Calculated properties

Compound	Space group	Case	Theory	Direction-averaged κ_L (20 nm grains, 300 K, r²SCAN phonon BTE, one element's mass changed) [W/(m·K)]
MgGa2SiN4	I-42m	temperature: 300, grain: 20, mass of: Ga, mass: 26.0	Boltzmann equation in r²SCAN, with Ga's mass set to 26	18.11
Ga2SiO5	P-1	temperature: 300, grain: 20, mass of: Ga, mass: 27.0	Boltzmann equation in r²SCAN, with Ga's mass set to 27	4.34
NaNbS2	P6_3/mmc	temperature: 300, grain: 20, mass of: Na, mass: 63.5	Boltzmann equation in r²SCAN, with Na's mass set to 63.5	4.62
CuCd2GaSe4	I-42m	temperature: 300, grain: 20, mass of: Cd, mass: 65.4	Boltzmann equation in r²SCAN, with Cd's mass set to 65.4	1.32
Ca6ThO8	Fm-3m	temperature: 300, grain: 20, mass of: Th, mass: 91.2	Boltzmann equation in r²SCAN, with Th's mass set to 91.2	2.34
Al2CS	I-42d	temperature: 300, grain: 20, mass of: Al, mass: 69.7	Boltzmann equation in r²SCAN, with Al's mass set to 69.7	6.76
ZnGa2GeN4	Pmn2_1	temperature: 300, grain: 20, mass of: Ga, mass: 28.1	Boltzmann equation in r²SCAN, with Ga's mass set to 28.1	7.14
ZnBeSe2	I-42d	temperature: 300, grain: 20, mass of: Zn, mass: 200.6	Boltzmann equation in r²SCAN, with Zn's mass set to 200.6	1.39
Cd4BeTe5	I-4	temperature: 300, grain: 20, mass of: Cd, mass: 24.3	Boltzmann equation in r²SCAN, with Cd's mass set to 24.3	1.46
HfSi2O6	P4_2/mnm	temperature: 300, grain: 20, mass of: Hf, mass: 28.0	Boltzmann equation in r²SCAN, with Hf's mass set to 28	6.96
Y4Zr3O12	P-1	temperature: 300, grain: 20, mass of: Y, mass: 45.0	Boltzmann equation in r²SCAN, with Y's mass set to 45	2.85
SrLu2O4	Cmcm	temperature: 300, grain: 20, mass of: Lu, mass: 45.0	Boltzmann equation in r²SCAN, with Lu's mass set to 45	4.52
GaAlP2	P-4m2	temperature: 300, grain: 20, mass of: Ga, mass: 27.0	Boltzmann equation in r²SCAN, with Ga's mass set to 27	13.37
Mg2CdZn2Se5	Imm2	temperature: 300, grain: 20, mass of: Mg, mass: 112.4	Boltzmann equation in r²SCAN, with Mg's mass set to 112.4	1.91
Rh2O3	Pbcn	temperature: 300, grain: 20, mass of: Rh, mass: 40.0	Boltzmann equation in r²SCAN, with Rh's mass set to 40	14.34